| formula | symmetry | functional | result |
|---|---|---|---|
| La8In2Bi | C2/m | r2SCAN meta-GGA | interband part of Im ε(ω) at a photon energy of 0.5 eV 84; interband part of Im ε(ω) at a photon energy of 0.75 eV 59; interband part of Im ε(ω) at a photon energy of 1 eV 48; interband part of Im ε(ω) at a photon energy of 1.25 eV 38; interband part of Im ε(ω) at a photon energy of 1.5 eV 32; interband part of Im ε(ω) at a photon energy of 2 eV 21 |
| BaBr2·2H2O | C2/c, no. 15 | r2SCAN meta-GGA | mean atoms-in-molecules (AIM) charge on Ba 1.65 e; mean atoms-in-molecules (AIM) charge on O -1.26 e; mean atoms-in-molecules (AIM) charge on H 0.60 e; mean atoms-in-molecules (AIM) charge on Br -0.77 e |
| Na3TmSi2O7 | P63, no. 173 | r2SCAN meta-GGA | m*_DOS (electrons) 0.52 m₀; effective DOS Nc (T = 300 K) 9.3e+18 per cm³; energy of the next conduction band above the lowest one 0.64 eV; effective mass (holes) 21 m₀; hole density-of-states effective mass 20 m₀; effective density of states at the valence band edge at room temperature 2.3e+21 per cm³ |
| MgNiAl5 | P4/mmm, no. 123 | r2SCAN meta-GGA | Ni–Al nearest-neighbor distance 2.45 Å; minimum Al–Al interatomic distance 2.67 Å; Mg–Al nearest-neighbor distance 2.87 Å |
| Ba2N2F | C2/c | r2SCAN meta-GGA | elastic stiffness constant C46 -2.2 GPa |
| In15SnO24 | R-3, no. 148 | r2SCAN meta-GGA | elastic stiffness constant C11 253 GPa; elastic stiffness constant C12 126 GPa; elastic stiffness constant C13 123 GPa; elastic stiffness constant C33 245 GPa; elastic stiffness constant C44 61.7 GPa; elastic stiffness constant C14 0.5 GPa |
| CaLaFeTiO6 | Pc, no. 7 | r2SCAN+U | number of 5d electrons per lanthanum atom in filled states 1.2; La 5d-band center vs. VBM (occupied states) -2.85 eV; number of 4f electrons per lanthanum atom in filled states 0.2; La 4f-band center vs. VBM (occupied states) -1.83 eV; number of 3d electrons per iron atom in filled states 5.6; Fe 3d-band center vs. VBM (occupied states) -5.52 eV |
| Co5V2O8(OH)4 | C2/m, no. 12 | r2SCAN+U | atomic volume 10 Å3/atom |
| KLuMo2O8 | Pbcn | r2SCAN meta-GGA | mean atoms-in-molecules (AIM) charge on K 0.90 e; mean atoms-in-molecules (AIM) charge on Lu 2.30 e; mean atoms-in-molecules (AIM) charge on Mo 2.75 e; mean atoms-in-molecules (AIM) charge on O -1.09 e |
| Pb2Bi2O7 | Cm | r2SCAN meta-GGA | atomic volume 15 Å3/atom |
| Ca3Ag4Sn2 | C2/m, no. 12 | r2SCAN meta-GGA | Ag–Sn nearest-neighbor distance 2.76 Å; minimum Ag–Ag interatomic distance 2.78 Å; Ca–Ag nearest-neighbor distance 3.15 Å |
| Ce3ThPu2P6 | C2/m | r2SCAN meta-GGA | D(EF) with spin-orbit interaction 1.00 per eV per atom |
| Ca3Pd3Sn | Cmcm, no. 63 | r2SCAN meta-GGA | interband part of Im ε(ω) at a photon energy of 0.5 eV 78; interband part of Im ε(ω) at a photon energy of 0.75 eV 54; interband part of Im ε(ω) at a photon energy of 1 eV 33; interband part of Im ε(ω) at a photon energy of 1.25 eV 22; interband part of Im ε(ω) at a photon energy of 1.5 eV 17; interband part of Im ε(ω) at a photon energy of 2 eV 8.5 |
| RbK2BiSe3 | P213, no. 198 | r2SCAN+rVV10 | mean atoms-in-molecules (AIM) charge on Rb 0.80 e; mean atoms-in-molecules (AIM) charge on K 0.79 e; mean atoms-in-molecules (AIM) charge on Bi 0.86 e; mean atoms-in-molecules (AIM) charge on Se -1.08 e |
| La7Mg3Rh2 | Cm, no. 8 | r2SCAN meta-GGA | La 5d partial density of states at the Fermi level per eV per La atom 1.07; La 4f partial density of states at the Fermi level per eV per La atom 0.093; Rh 4d partial density of states at the Fermi level per eV per Rh atom 0.19 |
| Cs2MoBrCl5 | I4mm, no. 107 | r2SCAN+U+rVV10 | formation enthalpy -1.7 eV/atom |